First-principles data

[r²SCAN+rVV10] FrAuNpTe3 (Cmcm): E_form = -1.0 eV per atom
[r²SCAN+rVV10] Ba₈H₂As₄O (I4/mmm): formation energy relative to the convex hull = 18 meV/atom, atomization energy per atom = 3.93 eV per atom, theoretical density = 5.14 g/cm³
[r²SCAN] SrAg₂ZnAl (Imm2): E_form = -0.2 eV per atom
[r²SCAN] La₅Pb₃Sb (P6₃/mcm): atomic volume = 34 Å³ per atom